Simulation summary

With transition-state theory on ωB97M-V//r²SCAN+rVV10, we obtain for the reaction O-H* + Hf(NMe2)4 → O-Hf(NMe2)3* + HNMe2 (Hf(NMe2)4 = tetrakis(dimethylamido)hafnium) at a full inhibitor layer of butyl(dimethylamino)dimethylsilane (bound by SiMe2(nBu)(NMe2) + H* → SiC6H15* + C2H7N; 2.5 per nm²), less one molecule per cell, on OH-terminated amorphous HfO₂ (6.7 OH nm⁻²) (1.19 nm² slab cell, gas phase at 10 Pa) (remark: not checked against measurements; one patch of a glass that a learned potential made; with estimated vibrations) a log10 of the net turnover frequency in s⁻¹ at 150 °C, neglecting competing reactions of 1.9, a log10 of the net turnover frequency in s⁻¹ at 250 °C, neglecting competing reactions of 0.2 and a log10 of the net turnover frequency in s⁻¹ at 350 °C, neglecting competing reactions of -0.9.
Calculations on the reaction O-H* + HfCl4 → O-HfCl3* + HCl at a full inhibitor layer of (dimethylamino)trimethylsilane (bound by SiMe3(NMe2) + H* → SiC3H9* + C2H7N; 2.5 per nm²), less one molecule per cell, on hydroxylated α-cristobalite SiO₂(101) (4.9 single silanols/nm²) (1.63 nm² slab cell, gas phase at 10 Pa) with transition-state theory on r²SCAN+rVV10 (remark: not checked against measurements; from a constrained structure, not a true saddle; with estimated vibrations) yield a log10 of the net turnover frequency in s⁻¹ at 150 °C, neglecting competing reactions of 4.1, a log10 of the net turnover frequency in s⁻¹ at 250 °C, neglecting competing reactions of 3.8 and a log10 of the net turnover frequency in s⁻¹ at 350 °C, neglecting competing reactions of 3.3.